Calculations on Na2CuGaF7 (C2/c) with r2SCAN yield a nearest neighbours (Ga–F) of 1.87 Å, a nearest neighbours (Cu–F) of 1.91 Å and a nearest neighbours (Na–F) of 2.14 Å.